Computed values

| Formula | Space group | Method | Result |
|---|---|---|---|
| MgPtAu6 | I4/mmm | r²SCAN | closest Au–Au contact distance 2.85 angstrom; shortest Mg–Pt distance 2.85 angstrom |
| W3Nb2Ta4 | P-3m1 | r²SCAN | shortest Nb–W distance 2.72 angstrom; shortest Ta–W distance 2.78 angstrom |
| CuPd2Te4 | C2/m | r²SCAN | shortest Cu–Pd distance 2.71 angstrom; shortest Pd–Te distance 2.72 angstrom; shortest Cu–Te distance 2.77 angstrom |
| La4AgZn3 | P4/mmm | r²SCAN | shortest La–Zn distance 3.24 angstrom; shortest La–Ag distance 3.31 angstrom |
| Tl3OF | P21/m | r2SCAN+rVV10 | shortest Tl–O distance 2.24 angstrom; shortest Tl–F distance 2.44 angstrom |
| TlBe2CrF8 | R-3 | r2SCAN+U | shortest Be–F distance 1.49 angstrom; shortest Cr–F distance 1.91 angstrom; shortest Tl–F distance 2.89 angstrom |
| Pt2SnBi | Pmmn | r²SCAN | shortest Pt–Sn distance 2.71 angstrom; shortest Pt–Bi distance 2.87 angstrom |
| C15H7FO2 | P-1 | r2SCAN+rVV10 | shortest C–H distance 1.08 angstrom; shortest C–O distance 1.21 angstrom; shortest C–F distance 1.34 angstrom; closest C–C contact distance 1.36 angstrom |
| BiAg3Pd4 | I4/mmm | r²SCAN | shortest Pd–Ag distance 2.77 angstrom; shortest Pd–Bi distance 2.82 angstrom |
| Ti3AlMg2S8 | R-3m | r²SCAN | shortest Mg–S distance 2.42 angstrom; shortest Al–S distance 2.44 angstrom; shortest Ti–S distance 2.49 angstrom |
| CaLa8Y2 | C2/m | r²SCAN | closest La–La contact distance 3.60 angstrom; shortest La–Y distance 3.64 angstrom; shortest Ca–La distance 3.79 angstrom |
| CaMnTiP3O12 | Cc | r2SCAN+U | shortest P–O distance 1.50 angstrom; shortest Mn–O distance 1.85 angstrom; shortest Ti–O distance 1.89 angstrom; shortest Ca–O distance 2.34 angstrom |
| UCdBr6 | C2/m | r2SCAN+rVV10 | shortest U–Br distance 2.78 angstrom; shortest Cd–Br distance 2.79 angstrom |
| IrCuAcO5 | P-1 | r²SCAN | shortest Cu–O distance 1.84 angstrom; shortest Ir–O distance 1.91 angstrom; shortest Ac–O distance 2.54 angstrom |
| Ta2Pd9Al | P4/mmm | r²SCAN | shortest Ta–Pd distance 2.70 angstrom; closest Pd–Pd contact distance 2.75 angstrom; shortest Pd–Al distance 2.77 angstrom |
| AuNi3Si6 | R-3m | r²SCAN | shortest Ni–Si distance 2.26 angstrom; shortest Ni–Au distance 2.54 angstrom |
| ZnBiAgF6 | P-31c | r²SCAN | shortest Zn–F distance 2.04 angstrom; shortest Bi–F distance 2.28 angstrom; shortest Ag–F distance 2.47 angstrom |
| URa2F8 | C2/m | r2SCAN+U | shortest U–F distance 2.18 angstrom; closest F–F contact distance 2.45 angstrom; shortest Ra–F distance 2.71 angstrom |
| K2PdH2F8 | P21/c | r²SCAN | shortest H–F distance 0.96 angstrom; shortest Pd–F distance 1.91 angstrom; shortest K–F distance 2.65 angstrom |
| Ga3Au2Sr2 | C2/m | r²SCAN | closest Ga–Ga contact distance 2.47 angstrom; shortest Au–Ga distance 2.60 angstrom; shortest Sr–Ga distance 3.22 angstrom |
| Sn3Pd2IrMg3 | P-62m | r²SCAN | shortest Mg–Ir distance 2.67 angstrom; shortest Mg–Pd distance 2.78 angstrom; shortest Ir–Sn distance 2.82 angstrom |
| Pd20Er3P6 | Fm-3m | r²SCAN | shortest Pd–P distance 2.37 angstrom; shortest Er–Pd distance 2.82 angstrom |
| GeCl2 | C2/c | r2SCAN+rVV10 | shortest Ge–Cl distance 2.33 angstrom |
| Ir3RhZr2Si4 | P-4m2 | r²SCAN | shortest Ir–Si distance 2.30 angstrom; shortest Rh–Si distance 2.39 angstrom; shortest Zr–Ir distance 3.06 angstrom |